Crystal & System & Functional & Remark & Result \\
\hline
bare (0001) face of cobalt & reaction C4H9S* + H2O → BuSH + OH* at a full inhibitor layer of butanethiol (bound by BuSH → C4H9S* + ½ H2; 6.1 per nm²), surface cell area 1.47 nm² & r²SCAN+rVV10 & this method missed its lab check on layers' densities and losses & reaction energy with the products still adsorbed, referenced to the separated reactants 0.99 eV; energy of the separated products relative to the separated reactants 1.96 eV; product desorption energy 0.97 eV \\
otherwise clean silicon (001)-(2×1) surface & reaction SiH2* → Si* + H2(g) (elimination from an adsorbed fragment; the group's H leaves with one of its own H atoms) bridging the two atoms of one dimer (Si and Si), 2.36 nm² supercell & HSE06-D3(BJ)//r²SCAN+rVV10 & not checked against measurements & ΔE$_{rxn}$ (separated products) 1.73 eV; energy change of reaction up to the adsorbed products 1.66 eV; E$_{des}$ of the gaseous product 0.08 eV \\
the reaction CCCC* → CCC* + C* on Al/Sc-terminated Al3Sc(111) & - & rev-vdW-DF2 & not checked against measurements; an adsorbed atom has sunk below the surface & surface reaction energy ΔE, each adsorbate in its own cell -0.62 eV \\
reaction HCl* → Cl* + H* on Al/Ni-terminated NiAl(110) precovered with 8.5 Cl per nm² & supercell area of 0.94 nm² & optB88-vdW//rev-vdW-DF2 & not checked against measurements & surface reaction energy ΔE, each adsorbate in its own cell 0.19 eV \\
hydrogenated amorphous silicon nitride (SiN:H) with 20% H (modelled as Si44N62H26) & reaction Si-H + H2O → Si-OH + H2 of one molecule with one Si-H bond, at one 1.49 Å bond picked for a low transition state, with the attacked Si bonded to 1 H and 3 N, and the leaving H to 1 Si & PBE0-D3(BJ) on r²SCAN+rVV10 geometries & the same calculation in r2SCAN+rVV10 missed its lab check on reaction energies; the glass is a bond-switching model & reaction energy (relative to the gas-phase molecule and pristine glass, by-product in the gas phase, negative if exothermic) -1.24 eV \\
amorphous InGaZnO4 with 6.9 OH per nm² & reaction O-H* + O-SiMe2(NMe2)* → (O)2SiMe2* + HNMe2 (later ligand exchange; following O-H* + SiMe2(NMe2)2 → O-SiMe2(NMe2)* + HNMe2; the grafted Si is bonded to one O of the surface), 1.16 nm² cell & RPBE//r²SCAN+rVV10 & not checked against measurements; one patch of a glass that a learned potential made & ΔE$_{rxn}$ (separated products, best site found) -0.47 eV \\
elementary step Si$_{3}$H$_{8}$* → SiH$_{3}$SiHSiH$_{3}$* + H* on the Si termination of tetragonal MoSi$_{2}$(112) at 12.1 nm⁻² O precoverage & supercell area of 1.24 nm² & r²SCAN+rVV10//rev-vdW-DF2 & not checked against measurements; the surface itself rearranges; the layer has a lower arrangement that the search missed; may include a further rebuilding of the surface & surface reaction energy ΔE, each adsorbate in its own cell -0.60 eV \\
the reaction (CH3)2NNH2* → CH3N(CH2)NH2* + H* on W(110) & - & RPBE//rev-vdW-DF2 & not checked against measurements & surface reaction energy ΔE, each adsorbate in its own cell -0.69 eV \\
reaction [CH3][N]1[SiH]2[N]([CH3])[C]12[CH3]* → cyclo[C(CH3)N(CH3)SiHN(CH3)]* on Ir(111) & - & r²SCAN+rVV10//rev-vdW-DF2 & not checked against measurements; a pose with a barely broken bond is lower & surface reaction energy ΔE, each adsorbate in its own cell -0.72 eV \\
elementary step C$_{2}$H$_{2}$* → 2CH* on the Mo(110) surface & - & optB88-vdW//rev-vdW-DF2 & not checked against measurements & surface reaction energy ΔE, each adsorbate in its own cell -0.04 eV \\
amorphous Ta$_{2}$O$_{5}$ with 4.7 OH/nm² & reaction Ru(tmm)(CO)3 → Ru(tmm)(CO)2* + CO (Ru(tmm)(CO)3 = tricarbonyl(trimethylenemethane)ruthenium), surface cell area 1.27 nm² & rev-vdW-DF2//r²SCAN+rVV10 & not checked against measurements; one patch of a glass that a learned potential made; the slab has a lower form & reaction energy with the products still adsorbed, referenced to the separated reactants 0.37 eV; energy of the separated products relative to the separated reactants 0.61 eV; product desorption energy 0.23 eV \\
dissociation of adsorbed CH$_{3}$CH$_{2}$CH$_{2}$ into adsorbed CH$_{3}$CH$_{2}$CH and H on Si/Ti-terminated C54 TiSi$_{2}$(131) (a < b < c setting) & - & r²SCAN+rVV10//rev-vdW-DF2 & not checked against measurements & surface reaction energy ΔE, each adsorbate in its own cell -0.03 eV \\